Relaxed structures from a DFT study of W on Ge's site at the 30° Shockley partial in Ge (Fd-3m)

They can include metastable forms and reference structures, such as a clean host or a free molecule. Learned potentials proposed many of the starting structures, and made any amorphous part.

The defect in the perfect supercell (Ge575W, charge +1, net moment 1 μB), relaxed in r2SCAN:
576
Lattice="20.8635 -19.6703 0 20.8635 19.6703 0 0 0 16.0607" pbc="T T T"
Ge 20.871 -19.658 0.006
Ge 20.868 -17.202 0.005
Ge 23.186 -16.386 0.003
Ge 16.229 -13.929 0.005
Ge 23.182 -13.928 0
Ge 18.547 -13.11 0.003
Ge 25.503 -13.108 0.002
Ge 11.589 -10.656 0.004
Ge 18.546 -10.652 0.001
Ge 25.492 -10.65 -0.001
Ge 13.908 -9.836 0.003
Ge 20.864 -9.831 0.001
Ge 27.809 -9.806 0.029
Ge 13.908 -7.378 0.001
Ge 20.866 -7.373 0
Ge 9.268 -6.561 0.002
Ge 16.227 -6.559 0.001
Ge 23.184 -6.551 0.002
Ge 9.27 -4.102 0.002
Ge 16.229 -4.101 0
Ge 23.187 -4.094 0.003
Ge 30.169 -4.087 0.016
Ge 37.131 -4.054 0.012
Ge 4.634 -3.281 0.003
Ge 11.589 -3.285 0.001
Ge 18.547 -3.279 0
Ge 25.506 -3.276 0.008
Ge 32.484 -3.248 0.045
Ge 4.633 -0.822 0.004
Ge 11.59 -0.827 0
Ge 25.505 -0.818 0.006
Ge 32.46 -0.801 0.026
Ge 39.418 -0.8 0.011
Ge 6.952 -0.007 0.001
Ge 13.91 -0.013 -0.001
Ge 20.866 0.001 0.001
Ge 27.825 -0.003 0.011
Ge 34.777 0.014 0.018
Ge 6.949 2.452 0.001
Ge 27.822 2.455 0.008
Ge 34.776 2.468 0.013
Ge 23.184 3.279 0.002
Ge 30.141 3.272 0.011
Ge 37.094 3.285 0.008
Ge 9.261 5.723 0.001
Ge 23.181 5.737 -0.002
Ge 30.138 5.731 0.007
Ge 25.5 6.556 0.003
Ge 32.454 6.556 0.007
Ge 25.495 9.014 0.001
Ge 27.814 9.832 0.003
Ge 27.812 12.291 0.002
Ge 23.169 13.115 0.001
Ge 23.178 15.574 0.004
Ge 18.572 16.419 0.016
Ge 33.617 -6.487 1.841
Ge 17.281 12.341 1.93
Ge 19.707 -16.386 2.013
Ge 19.706 -13.928 2.01
Ge 26.658 -13.933 2.009
Ge 15.069 -13.111 2.013
Ge 22.025 -13.108 2.01
Ge 15.068 -10.654 2.011
Ge 22.023 -10.651 2.007
Ge 28.99 -10.652 2.008
Ge 17.387 -9.834 2.01
Ge 24.341 -9.826 2.011
Ge 31.303 -9.802 1.989
Ge 10.428 -7.379 2.011
Ge 17.388 -7.376 2.008
Ge 24.355 -7.369 2.003
Ge 31.318 -7.339 1.996
Ge 12.748 -6.56 2.01
Ge 19.706 -6.555 2.008
Ge 26.677 -6.546 2.004
Ge 5.792 -4.101 2.011
Ge 12.75 -4.102 2.009
Ge 19.709 -4.097 2.008
Ge 26.669 -4.09 2.017
Ge 8.111 -3.283 2.009
Ge 15.069 -3.284 2.008
Ge 22.026 -3.276 2.011
Ge 28.99 -3.281 2.02
Ge 35.928 -3.262 2.013
Ge 1.158 -0.817 2.014
Ge 8.111 -0.824 2.009
Ge 15.071 -0.826 2.007
Ge 22.027 -0.818 2.009
Ge 28.986 -0.821 2.02
Ge 35.935 -0.808 2.024
Ge 3.477 0 2.011
Ge 10.43 -0.007 2.006
Ge 17.387 -0.002 2.004
Ge 24.346 0.001 2.013
Ge 31.3 0.006 2.035
Ge 38.252 0.011 2.018
Ge 3.476 2.459 2.01
Ge 10.429 2.452 2.006
Ge 17.389 2.459 2
Ge 24.344 2.459 2.011
Ge 31.297 2.462 2.026
Ge 38.252 2.467 2.016
Ge 5.795 3.277 2.009
Ge 12.749 3.264 2.003
Ge 19.706 3.281 2.004
Ge 26.663 3.276 2.015
Ge 33.615 3.283 2.021
Ge 12.747 5.723 2.007
Ge 19.703 5.74 1.999
Ge 26.66 5.735 2.012
Ge 33.614 5.74 2.016
Ge 8.112 6.559 2.007
Ge 15.049 6.572 1.966
Ge 22.021 6.56 2.005
Ge 28.978 6.552 2.015
Ge 22.015 9.018 2.001
Ge 28.975 9.011 2.012
Ge 15.068 9.051 2.021
Ge 24.335 9.836 2.007
Ge 31.293 9.833 2.012
Ge 17.381 9.883 1.973
Ge 24.33 12.294 2.007
Ge 19.64 13.126 1.97
Ge 26.651 13.11 2.01
Ge 19.708 15.583 2.017
Ge 22.026 16.394 2.015
Ge 33.593 -4.048 2.074
Ge 13.89 12.342 3.91
Ge 20.863 -17.209 4.02
Ge 23.181 -16.39 4.018
Ge 16.229 -13.93 4.021
Ge 23.181 -13.932 4.016
Ge 18.547 -13.11 4.019
Ge 25.499 -13.111 4.015
Ge 11.59 -10.656 4.021
Ge 18.548 -10.653 4.017
Ge 25.504 -10.653 4.013
Ge 13.908 -9.836 4.019
Ge 20.866 -9.831 4.017
Ge 27.821 -9.828 4.012
Ge 13.909 -7.378 4.018
Ge 20.872 -7.373 4.013
Ge 27.827 -7.369 4.014
Ge 9.266 -6.56 4.018
Ge 16.229 -6.559 4.017
Ge 23.191 -6.552 4.014
Ge 30.143 -6.551 4.01
Ge 9.27 -4.102 4.017
Ge 16.231 -4.101 4.016
Ge 23.189 -4.095 4.019
Ge 30.143 -4.092 4.035
Ge 37.084 -4.079 4.02
Ge 4.635 -3.281 4.019
Ge 11.589 -3.283 4.015
Ge 18.549 -3.279 4.015
Ge 25.507 -3.276 4.025
Ge 4.633 -0.822 4.018
Ge 11.59 -0.824 4.014
Ge 18.55 -0.82 4.011
Ge 25.506 -0.818 4.023
Ge 39.409 -0.813 4.024
Ge 0 0.003 4.021
Ge 6.952 -0.004 4.016
Ge 13.909 -0.007 4.012
Ge 20.868 0.001 4.017
Ge 27.825 -0.003 4.028
Ge 34.775 0.009 4.032
Ge 6.952 2.455 4.015
Ge 13.91 2.452 4.011
Ge 20.867 2.46 4.012
Ge 27.822 2.456 4.025
Ge 34.775 2.465 4.028
Ge 9.269 3.274 4.013
Ge 16.22 3.289 3.997
Ge 23.185 3.279 4.018
Ge 30.139 3.277 4.034
Ge 37.093 3.284 4.024
Ge 9.27 5.732 4.012
Ge 23.181 5.738 4.013
Ge 30.137 5.735 4.027
Ge 16.22 5.757 3.989
Ge 11.585 6.558 4.006
Ge 18.538 6.572 3.997
Ge 25.5 6.555 4.019
Ge 32.455 6.557 4.024
Ge 11.58 9.017 3.997
Ge 18.528 9.033 3.994
Ge 25.494 9.014 4.016
Ge 20.849 9.847 4.001
Ge 27.814 9.829 4.021
Ge 13.878 9.883 3.999
Ge 20.818 12.305 3.987
Ge 27.81 12.289 4.019
Ge 16.21 13.133 3.993
Ge 23.152 13.115 4.003
Ge 23.179 15.573 4.021
Ge 18.541 16.4 4.022
Ge 32.451 -3.252 4.079
Ge 32.455 -0.802 4.05
Ge 19.704 -16.39 6.028
Ge 19.705 -13.932 6.026
Ge 26.657 -13.937 6.021
Ge 15.069 -13.112 6.029
Ge 22.022 -13.112 6.024
Ge 15.069 -10.655 6.027
Ge 22.026 -10.654 6.023
Ge 28.974 -10.656 6.017
Ge 17.388 -9.834 6.025
Ge 24.345 -9.832 6.021
Ge 31.287 -9.83 6.008
Ge 10.427 -7.379 6.026
Ge 17.392 -7.376 6.024
Ge 24.347 -7.373 6.023
Ge 31.297 -7.371 6.016
Ge 12.747 -6.56 6.024
Ge 19.712 -6.555 6.023
Ge 26.664 -6.553 6.023
Ge 33.611 -6.549 5.98
Ge 5.791 -4.101 6.026
Ge 12.749 -4.101 6.023
Ge 19.712 -4.096 6.024
Ge 26.666 -4.096 6.035
Ge 8.11 -3.283 6.025
Ge 15.069 -3.283 6.021
Ge 22.031 -3.277 6.028
Ge 28.983 -3.279 6.043
Ge 35.932 -3.273 6.038
Ge 1.156 -0.819 6.028
Ge 8.11 -0.825 6.023
Ge 15.07 -0.825 6.019
Ge 22.029 -0.818 6.026
Ge 28.984 -0.821 6.04
Ge 35.932 -0.815 6.038
Ge 3.474 -0.002 6.026
Ge 10.429 -0.006 6.021
Ge 17.386 0.001 6.013
Ge 24.349 -0.001 6.032
Ge 38.249 0.003 6.032
Ge 3.475 2.457 6.024
Ge 10.43 2.452 6.018
Ge 17.387 2.463 6.005
Ge 24.345 2.458 6.028
Ge 31.299 2.458 6.047
Ge 38.25 2.461 6.031
Ge 5.792 3.276 6.022
Ge 12.747 3.273 6.015
Ge 19.703 3.285 6.015
Ge 26.665 3.272 6.035
Ge 33.616 3.279 6.037
Ge 12.747 5.732 6.009
Ge 19.699 5.746 6.009
Ge 26.66 5.732 6.029
Ge 33.614 5.737 6.032
Ge 28.98 6.547 6.037
Ge 8.11 6.556 6.017
Ge 15.058 6.566 5.998
Ge 22.018 6.563 6.016
Ge 15.065 9.026 5.987
Ge 22.008 9.021 6.014
Ge 28.975 9.008 6.031
Ge 24.329 9.837 6.02
Ge 31.292 9.833 6.028
Ge 17.378 9.851 6.007
Ge 17.368 12.307 6.005
Ge 24.314 12.295 6.017
Ge 19.688 13.121 6.014
Ge 26.641 13.111 6.021
Ge 19.698 15.579 6.028
Ge 22.017 16.393 6.027
Ge 33.615 -4.093 6.069
Ge 31.299 0.002 6.06
Ge 20.862 -17.212 8.035
Ge 23.179 -16.393 8.032
Ge 16.227 -13.934 8.036
Ge 23.18 -13.935 8.03
Ge 18.546 -13.113 8.034
Ge 25.498 -13.114 8.027
Ge 11.589 -10.657 8.036
Ge 18.547 -10.655 8.032
Ge 25.501 -10.657 8.029
Ge 13.907 -9.837 8.034
Ge 20.865 -9.832 8.029
Ge 27.818 -9.832 8.024
Ge 13.908 -7.379 8.031
Ge 20.872 -7.374 8.033
Ge 27.825 -7.375 8.029
Ge 9.264 -6.56 8.031
Ge 16.228 -6.559 8.03
Ge 23.192 -6.554 8.034
Ge 30.142 -6.558 8.029
Ge 9.27 -4.102 8.032
Ge 16.23 -4.101 8.029
Ge 23.193 -4.096 8.038
Ge 37.086 -4.092 8.046
Ge 4.63 -3.282 8.034
Ge 11.589 -3.284 8.03
Ge 18.547 -3.277 8.028
Ge 25.514 -3.279 8.046
Ge 4.632 -0.824 8.033
Ge 11.589 -0.826 8.028
Ge 18.547 -0.817 8.024
Ge 25.51 -0.821 8.042
Ge 39.406 -0.819 8.04
Ge -0.003 -0.001 8.036
Ge 6.951 -0.006 8.031
Ge 13.909 -0.009 8.025
Ge 20.865 0.003 8.029
Ge 13.91 2.448 8.018
Ge 27.825 2.449 8.046
Ge 6.951 2.452 8.028
Ge 20.863 2.463 8.025
Ge 34.774 2.455 8.044
Ge 9.269 3.27 8.025
Ge 16.227 3.27 8.014
Ge 23.182 3.281 8.031
Ge 37.091 3.278 8.039
Ge 9.269 5.728 8.021
Ge 16.233 5.728 7.995
Ge 23.177 5.74 8.027
Ge 30.141 5.721 8.049
Ge 11.585 6.55 8.016
Ge 18.543 6.562 8.02
Ge 25.497 6.556 8.033
Ge 32.454 6.554 8.039
Ge 11.585 9.006 8.01
Ge 18.536 9.021 8.016
Ge 25.491 9.015 8.03
Ge 13.892 9.846 7.987
Ge 20.854 9.842 8.025
Ge 27.811 9.833 8.033
Ge 13.902 12.3 8.017
Ge 20.837 12.3 8.03
Ge 27.806 12.291 8.029
Ge 16.215 13.121 8.02
Ge 23.162 13.114 8.032
Ge 23.173 15.572 8.035
Ge 18.541 16.393 8.04
Ge 30.146 -4.101 8.051
Ge 32.466 -3.297 8.094
Ge 32.463 -0.836 8.066
Ge 27.832 -0.011 8.053
Ge 34.776 -0.004 8.051
Ge 30.147 3.256 8.063
Ge 15.092 8.969 9.94
Ge 19.703 -16.393 10.043
Ge 19.703 -13.934 10.041
Ge 26.655 -13.939 10.033
Ge 15.067 -13.116 10.044
Ge 22.022 -13.113 10.038
Ge 15.067 -10.657 10.041
Ge 22.02 -10.654 10.038
Ge 28.981 -10.665 10.026
Ge 17.386 -9.835 10.039
Ge 24.339 -9.83 10.032
Ge 31.294 -9.822 10.014
Ge 10.426 -7.379 10.039
Ge 17.387 -7.377 10.038
Ge 24.355 -7.373 10.044
Ge 31.302 -7.367 10.039
Ge 12.746 -6.56 10.038
Ge 19.705 -6.555 10.037
Ge 26.68 -6.554 10.044
Ge 5.791 -4.101 10.04
Ge 12.749 -4.102 10.037
Ge 19.707 -4.095 10.037
Ge 8.11 -3.284 10.039
Ge 15.068 -3.285 10.036
Ge 22.026 -3.276 10.041
Ge 1.154 -0.822 10.044
Ge 8.11 -0.826 10.037
Ge 15.07 -0.827 10.032
Ge 22.025 -0.817 10.039
Ge 3.473 -0.004 10.041
Ge 10.429 -0.01 10.036
Ge 17.387 -0.004 10.032
Ge 24.344 0.001 10.044
Ge 38.248 -0.003 10.049
Ge 10.428 2.448 10.031
Ge 3.474 2.455 10.039
Ge 17.389 2.455 10.025
Ge 24.342 2.459 10.04
Ge 38.248 2.456 10.046
Ge 5.792 3.273 10.036
Ge 12.748 3.256 10.027
Ge 19.704 3.28 10.033
Ge 26.661 3.275 10.047
Ge 12.753 5.712 10.009
Ge 19.703 5.74 10.03
Ge 26.657 5.735 10.042
Ge 33.612 5.732 10.046
Ge 8.11 6.55 10.027
Ge 15.07 6.519 10.01
Ge 22.02 6.56 10.035
Ge 28.976 6.554 10.046
Ge 22.014 9.018 10.034
Ge 28.972 9.013 10.041
Ge 24.334 9.836 10.038
Ge 31.291 9.833 10.041
Ge 17.387 9.851 10.032
Ge 17.34 12.309 10.048
Ge 24.328 12.294 10.038
Ge 19.673 13.116 10.044
Ge 26.649 13.111 10.039
Ge 22.014 16.39 10.044
Ge 33.629 -6.593 10.078
Ge 26.681 -4.098 10.057
Ge 33.624 -4.133 10.111
Ge 29.011 -3.299 10.077
Ge 35.932 -3.289 10.065
Ge 28.996 -0.839 10.065
Ge 35.932 -0.829 10.058
Ge 31.328 -0.064 10.104
Ge 31.311 2.415 10.075
Ge 33.615 3.272 10.052
Ge 19.693 15.575 10.05
Ge 23.18 -16.394 12.047
Ge 23.177 -13.936 12.046
Ge 18.544 -13.114 12.048
Ge 25.498 -13.116 12.04
Ge 11.588 -10.656 12.049
Ge 18.544 -10.655 12.047
Ge 25.485 -10.659 12.042
Ge 13.907 -9.836 12.048
Ge 20.862 -9.832 12.045
Ge 27.802 -9.821 12.01
Ge 13.907 -7.378 12.046
Ge 20.865 -7.374 12.045
Ge 9.267 -6.561 12.047
Ge 16.226 -6.558 12.045
Ge 23.184 -6.553 12.044
Ge 9.269 -4.103 12.046
Ge 16.229 -4.1 12.045
Ge 23.187 -4.094 12.049
Ge 4.634 -3.281 12.048
Ge 11.589 -3.286 12.045
Ge 18.546 -3.278 12.045
Ge 4.634 -0.822 12.048
Ge 11.59 -0.828 12.043
Ge 18.547 -0.82 12.042
Ge 6.953 -0.006 12.046
Ge 13.91 -0.015 12.04
Ge 20.865 0.001 12.046
Ge 13.912 2.442 12.034
Ge 6.952 2.454 12.043
Ge 20.865 2.46 12.042
Ge 9.272 3.266 12.041
Ge 16.229 3.265 12.035
Ge 23.182 3.279 12.047
Ge 9.268 5.728 12.031
Ge 16.236 5.724 12.02
Ge 23.18 5.738 12.044
Ge 11.604 6.501 12.032
Ge 18.546 6.562 12.038
Ge 25.498 6.556 12.048
Ge 11.583 8.959 12.001
Ge 18.538 9.021 12.041
Ge 25.494 9.014 12.046
Ge 13.951 9.814 11.965
Ge 20.857 9.843 12.042
Ge 27.813 9.833 12.049
Ge 20.846 12.301 12.045
Ge 27.811 12.291 12.047
Ge 23.169 13.115 12.046
Ge 23.179 15.573 12.049
Ge 20.86 -17.213 12.05
Ge 16.225 -13.937 12.051
Ge 27.839 -7.37 12.061
Ge 30.185 -6.592 12.086
Ge 30.182 -4.129 12.094
Ge 37.07 -4.099 12.085
Ge 25.507 -3.277 12.055
Ge 32.495 -0.933 12.127
Ge 25.505 -0.819 12.052
Ge 39.403 -0.823 12.057
Ge 27.826 -0.006 12.06
Ge 34.774 -0.01 12.067
Ge 27.822 2.453 12.055
Ge 34.77 2.451 12.058
Ge 30.141 3.271 12.059
Ge 37.089 3.274 12.054
Ge 30.137 5.732 12.052
Ge 32.454 6.556 12.052
Ge 16.156 13.103 12.068
Ge 18.53 16.387 12.06
Ge 20.859 19.668 12.052
Ge 32.55 -3.447 12.225
Ge 13.81 12.304 12.193
Ge 28.871 -10.661 14.049
Ge 10.427 2.443 14.049
Ge 17.389 2.456 14.046
Ge 12.751 3.24 14.046
Ge 19.706 3.279 14.05
Ge 12.753 5.691 14.039
Ge 19.705 5.738 14.046
Ge 8.124 6.543 14.047
Ge 15.06 6.516 14.028
Ge 15.089 8.977 14.012
Ge 22.016 9.018 14.049
Ge 10.382 9.733 14.029
Ge 17.384 9.873 14.041
Ge 19.706 -16.388 14.058
Ge 19.704 -13.931 14.056
Ge 26.651 -13.93 14.051
Ge 15.068 -13.113 14.058
Ge 22.023 -13.11 14.054
Ge 15.067 -10.655 14.056
Ge 22.02 -10.653 14.053
Ge 17.386 -9.834 14.055
Ge 24.339 -9.828 14.052
Ge 10.428 -7.379 14.055
Ge 17.387 -7.376 14.053
Ge 24.34 -7.37 14.053
Ge 31.491 -7.322 14.066
Ge 12.747 -6.56 14.054
Ge 19.705 -6.555 14.053
Ge 26.659 -6.549 14.053
Ge 5.791 -4.102 14.056
Ge 12.749 -4.102 14.053
Ge 19.707 -4.096 14.053
Ge 26.67 -4.091 14.063
Ge 8.11 -3.285 14.055
Ge 15.068 -3.284 14.053
Ge 22.026 -3.276 14.056
Ge 28.994 -3.287 14.074
Ge 35.928 -3.256 14.099
Ge 1.159 -0.816 14.058
Ge 8.11 -0.827 14.054
Ge 15.07 -0.826 14.05
Ge 22.026 -0.818 14.054
Ge 28.988 -0.826 14.067
Ge 35.934 -0.806 14.072
Ge 3.479 0.001 14.056
Ge 10.429 -0.014 14.052
Ge 17.387 -0.004 14.051
Ge 24.344 0.001 14.058
Ge 31.307 -0.011 14.073
Ge 38.253 0.005 14.066
Ge 3.477 2.462 14.055
Ge 24.343 2.459 14.056
Ge 31.301 2.45 14.063
Ge 38.252 2.463 14.061
Ge 5.8 3.277 14.052
Ge 26.662 3.276 14.06
Ge 33.615 3.278 14.064
Ge 26.659 5.734 14.057
Ge 33.613 5.737 14.06
Ge 22.022 6.56 14.051
Ge 28.977 6.552 14.059
Ge 28.974 9.012 14.057
Ge 24.335 9.836 14.053
Ge 31.292 9.833 14.057
W 12.716 10.902 14.117
Ge 17.356 12.334 14.059
Ge 24.329 12.294 14.054
Ge 19.686 13.123 14.052
Ge 26.65 13.11 14.055
Ge 19.705 15.582 14.062
Ge 22.023 16.395 14.056
Ge 33.74 -4.371 14.313
Ge 34.422 -6.744 15.499
Ge 27.843 -7.351 16.045
Ge 30.184 -6.557 16.031
Ge 16.232 5.737 16.044
Ge 11.594 6.494 16.043
Ge 18.535 9.022 16.042
Ge 13.917 9.884 16.037
Ge 16.053 13.174 15.971
Ge 18.548 -0.82 16.059
Ge 13.912 2.444 16.059
Ge 20.866 2.459 16.059
Ge 9.269 3.263 16.057
Ge 16.226 3.274 16.052
Ge 18.546 6.564 16.05
Ge 11.569 8.948 16.054
Ge 20.855 9.844 16.054
Ge 20.847 12.302 16.054
